Computed values

| formula | space group | experiment | method | result |
|---|---|---|---|---|
| Zr10Al3Sb3 | P-62m | - | r²SCAN+rVV10 | density 6.55 g/cm³; energy above competing phases 32 meV/atom; cohesive energy 5.62 eV/atom; states at Fermi level 0.45 per eV per atom |
| TlTeS | P1 | - | r²SCAN+rVV10 | density 6.71 g/cm³; energy above competing phases 33 meV/atom; cohesive energy 2.86 eV/atom |
| Th2FeB10 | Pbam | - | r²SCAN | density 7.90 g/cm³; energy above competing phases -57 meV/atom; cohesive energy 6.65 eV/atom; states at Fermi level 0.22 per eV per atom |
| Rh2SnBi | P-6m2 | - | r²SCAN | density 11.07 g/cm³; energy above competing phases 17 meV/atom; cohesive energy 4.44 eV/atom; states at Fermi level 0.45 per eV per atom |
| HfZrN2 | R-3m | - | r²SCAN | density 10.44 g/cm³; cohesive energy 7.33 eV/atom; states at Fermi level 0.31 per eV per atom |
| D019 Ti3Ga | - | - | r²SCAN | density 5.48 g/cm³; energy above competing phases -1 meV/atom; cohesive energy 4.57 eV/atom; states at Fermi level 0.60 per eV per atom |
| YCu6Si2 | P4/mmm | - | r²SCAN | density 7.04 g/cm³; energy above competing phases 40 meV/atom; cohesive energy 4.40 eV/atom; states at Fermi level 0.33 per eV per atom |
| sulvanite-type Cu3VTe4 | - | - | r²SCAN+rVV10 | density 6.23 g/cm³; energy above competing phases -28 meV/atom; cohesive energy 3.68 eV/atom |
| In3SeS3 | I-43m | - | r²SCAN | density 5.30 g/cm³; energy above competing phases 72 meV/atom; cohesive energy 3.32 eV/atom; states at Fermi level 0.27 per eV per atom |
| VNiAl | Cmcm | - | r²SCAN | density 6.07 g/cm³; energy above competing phases 25 meV/atom; cohesive energy 4.74 eV/atom; states at Fermi level 0.73 per eV per atom |
| Ti3MoRe2 | Cmmm | - | r²SCAN | density 11.15 g/cm³; energy above competing phases 81 meV/atom; cohesive energy 6.08 eV/atom; states at Fermi level 1.21 per eV per atom |
| Sr2MnSbO6 | I4/m | - | r²SCAN+U | density 5.95 g/cm³; energy above competing phases -23 meV/atom |
| Ti2WIn | Fm-3m | - | r²SCAN | density 9.58 g/cm³; energy above competing phases 107 meV/atom; cohesive energy 5.05 eV/atom; states at Fermi level 0.71 per eV per atom |
| Hf2CN | R-3m | - | GGA-PBEsol | density 13.43 g/cm³; energy above competing phases 10 meV/atom; states at Fermi level 0.23 per eV per atom |
| Zr2GaSb3 | P-4m2 | - | GGA-PBEsol | density 7.81 g/cm³; energy above competing phases -21 meV/atom; states at Fermi level 0.35 per eV per atom |
| Mg32WPt16Sn15 | Fmm2 | - | r²SCAN | density 7.82 g/cm³ |
| Cu | Fm-3m | density = 8890 kg/m³ (fcc), cohesive energy = 340 kJ/mol, or 3.52 eV per atom (heat of atomisation) | r²SCAN | density 9.23 g/cm³; energy above competing phases 0 meV/atom; cohesive energy 3.89 eV/atom; states at Fermi level 0.28 per eV per atom |
| Mg36FeIr17 | P4/mmm | - | r²SCAN | density 7.73 g/cm³; energy above competing phases 40 meV/atom; cohesive energy 3.79 eV/atom; states at Fermi level 0.29 per eV per atom |
| BaCdAs2O7 | P-1 | - | r²SCAN+rVV10 | density 5.38 g/cm³; energy above competing phases -8 meV/atom; cohesive energy 4.62 eV/atom |
| MnFeCo2 | Fm-3m | - | r²SCAN | density 8.26 g/cm³; energy above competing phases 19 meV/atom; cohesive energy 4.54 eV/atom; states at Fermi level 0.39 per eV per atom |
| Y2ZrO5 | Pnma | - | r²SCAN | density 5.31 g/cm³; energy above competing phases 85 meV/atom; cohesive energy 7.28 eV/atom |
| Ba24Ge7O36(PO4) | I-4m2 | - | r²SCANh | density 6.01 g/cm³; energy above competing phases 31 meV/atom |
| Gd2ZnBi4 | P-4m2 | - | r²SCAN+rVV10 | density 10.20 g/cm³; energy above competing phases 36 meV/atom; cohesive energy 3.52 eV/atom; states at Fermi level 0.26 per eV per atom |
| Ba9Sn3O2 | P-3m1 | - | r²SCAN | density 5.37 g/cm³; energy above competing phases 61 meV/atom; cohesive energy 3.68 eV/atom; states at Fermi level 0.40 per eV per atom |